First-principles data

r2SCAN gives the point defect Zr_La in A-type La2O3 (charge -1, atom: O with 1 Zr at 2.13 Å and 4 La at 2.74 to 2.75 Å, 2.1 Å from the defect) a net Bader charge on O in the ground state of -1.43 e and a defect-induced change in the Bader charge on oxygen of 0.01 e.